At the DFT (r2SCAN) level, the (30-32) surface of MnPdGe (P-62m) shows a work function of 4.39 eV.
According to DFT (LDA), the (1 1 -3) face of Pt5Si4 (platinum silicide) (P2_1/m, monoclinic) has a work function of 5.17 eV.
At the DFT (r2SCAN) level, the (211) surface of Co2TaAl (P4/mmm) shows a work function of 4.21 eV.
At the DFT (r2SCAN) level, the (10-10) surface of Ni3Si (P63/mmc) (no spin) shows a work function of 4.71 eV.